| compound | symmetry | system | method | result |
|---|---|---|---|---|
| PbCdAg₂S₂Se₂ | Fmm2 | shear strain of +1.2% between the [100] and [010] directions | v2-sregTM | electronic DOS in a window of about ±0.2 eV centered on the Fermi energy 0.110 states/eV per atom |
| Au₂Nb | I4/mmm | - | GGA-PBEsol | electronic DOS in a window of about ±0.2 eV centered on the Fermi energy 0.605 states/eV per atom; mean carrier speed at the Fermi energy 6.995 10⁵ m/s; arithmetic mean of the Voigt and Reuss shear moduli 52.99 GPa; Young's modulus (Voigt–Reuss–Hill average) 145.3 GPa; single-crystal elastic constant C11 232.5 GPa; single-crystal elastic constant C12 156.5 GPa |
| Zr2CuH2 | I4/mmm | on the lattice of Zr2PdH2 | r²SCAN | electronic DOS in a window of about ±0.2 eV centered on the Fermi energy 0.650 states/eV per atom; free-carrier plasma energy averaged over all directions 4.066 eV; ħω_p,ab 4.156 eV; Drude plasma energy ħω_p along the c axis 3.879 eV; mean ρ0 × λ over crystal directions 10.91 10⁻¹⁶ Ω m²; ρλ figure of merit for basal-plane transport 10.10 10⁻¹⁶ Ω m² |
| AuLaGe₂ | R-3m | - | HSE06 | electronic DOS in a window of about ±0.2 eV centered on the Fermi energy 0.189 states/eV per atom; mean carrier speed at the Fermi energy 5.991 10⁵ m/s; arithmetic mean of the Voigt and Reuss shear moduli 30.42 GPa; Young's modulus (Voigt–Reuss–Hill average) 81.91 GPa; single-crystal elastic constant C11 152.7 GPa; single-crystal elastic constant C12 70.04 GPa |
| Ti2MoB2 | P4/mbm | - | LDA | electronic DOS in a window of about ±0.2 eV centered on the Fermi energy 0.490 states/eV per atom |
| PtTaZr | P4/nmm | - | GGA-PBEsol | electronic DOS in a window of about ±0.2 eV centered on the Fermi energy 0.742 states/eV per atom; arithmetic mean of the Voigt and Reuss shear moduli 35.13 GPa; Young's modulus (Voigt–Reuss–Hill average) 98.62 GPa; single-crystal elastic constant C11 217.6 GPa; single-crystal elastic constant C12 143.1 GPa; single-crystal elastic constant C13 157.0 GPa |
| SrAg2P4 | I4/mmm | - | WC | electronic DOS in a window of about ±0.2 eV centered on the Fermi energy 0.366 states/eV per atom |
| Nb2Co | I4/mmm | - | HSE06 | electronic DOS in a window of about ±0.2 eV centered on the Fermi energy 0.652 states/eV per atom; DOS spin polarization near EF 22.97 %; largest atomic spin magnetic moment 1.795 Bohr magnetons |
| InCu₄Ca | F-43m | -0.75% strain applied along the [001] axis | r²SCAN | electronic DOS in a window of about ±0.2 eV centered on the Fermi energy 0.452 states/eV per atom; strain energy per atom 0.286 meV/atom; applied uniaxial stress (σ > 0 for tension) -0.748 GPa |
| Ni₂B | I4/mcm | - | WC | electronic DOS in a window of about ±0.2 eV centered on the Fermi energy 0.607 states/eV per atom |
| Al₃CuPt₂ | P-3m1 | - | LDA | electronic DOS in a window of about ±0.2 eV centered on the Fermi energy 0.208 states/eV per atom |
| ZnPd₂MgSr | I-4m2 | - | GGA-PBEsol | electronic DOS in a window of about ±0.2 eV centered on the Fermi energy 0.365 states/eV per atom; free-carrier plasma energy averaged over all directions 4.851 eV; ħω_p,ab 5.019 eV; Drude plasma energy ħω_p along the c axis 4.498 eV; mean ρ0 × λ over crystal directions 15.74 10⁻¹⁶ Ω m²; ρλ figure of merit for basal-plane transport 15.12 10⁻¹⁶ Ω m² |